When ScInO3 [#155] (+1% biaxial strain in the (0001) plane) is calculated with PBEsol, the strain perpendicular to the (0001) plane is -1.050 %. When Na2TaNbO6 [#83] (+1% biaxial strain in the (001) plane) is calculated with PBE, the elastic strain energy is 1.806 meV atom⁻¹ and the half-trace of the in-plane stress tensor (compression negative) is 2.680 GPa. We ran PET-MAD-S 1.6 (machine-learned potential) on WSiC2 [#160] and found that its heat of formation is 0.21 eV/atom. We ran PBEsol on Lu3Mn3Ga2Si [#174] (spins ferromagnetic) and found that its lattice constant a is 6.672 Å, its lattice parameter c is 4.019 Å, its ρ is 9.188 g/cc and its mean NN distance is 2.647 Å. When a 2D sheet of GaS is calculated with MS2, the calculated lowest direct bandgap is 3.166 eV. When AlN [#194] (started as NiAs type) is calculated with PBE, the energy difference ΔE with respect to the wurtzite phase is 330.8 meV atom⁻¹. When Mg2Cd4ZnSe7 [#160] (+3% uniaxial strain along [0001]) is calculated with PBEsol, the lattice constant a is 4.191 Å, the lattice parameter c is 74.79 Å, the ρ is 4.889 g/cc, the mean NN distance is 2.580 Å, the shortest Zn–neighbor distance in the first coordination shell is 2.464 Å and the maximum first-shell Zn–neighbour separation r_max is 2.532 Å. When TaNbCN [#174] (+1% uniaxial strain along [0001]) is calculated with PBE, the average DOS within approximately ±0.4 eV of the Fermi level is 0.359 states/eV per atom, the elastic strain energy is 1.881 meV atom⁻¹ and the longitudinal stress in uniaxial tension (+) or compression (−) is 5.252 GPa. We ran PBEsol on Sc2InN3 [#164] and found that its heat of formation is -1.29 eV/atom. When ZrTi3Si4 [Cmc21] is calculated with r²SCAN, the heat of formation is -0.82 eV/atom. When ScPt3B [#221] is calculated with PBEsol, the V/N is 14.9 Å³ per atom. When Mg2ZrO4 [#74] is calculated with rigid-ion Morse (force field), the arithmetic mean of the Voigt and Reuss shear moduli is 60.99 GPa, the Hill Young's modulus EH is 160.5 GPa, the Poisson's ratio (Voigt–Reuss–Hill average) is 0.316, the longitudinal sound speed in the polycrystalline material is 7.503 km/s, the transverse elastic wave velocity in the polycrystal is 3.893 km/s and the elastic Debye temperature θD is 566.4 K. We ran LAK on Ga3Al3N5As [#8] (+1% biaxial strain in the (010) plane) and found that its average DOS within approximately ±0.4 eV of the Fermi level is 0.043 states/eV per atom. When a 2D sheet of SnYSbTe4 is calculated with HSE03, the calculated lowest direct bandgap is 0.809 eV. We ran PET-OMat-S (machine-learned potential) on Lu2Sc2Ge3 [#187] (at 6 GPa) and found that its V/N is 24.0 Å³ per atom. When CdZnMn4O8 [F222] is calculated with PBEsol, the calculated energy band gap is 0.76 eV.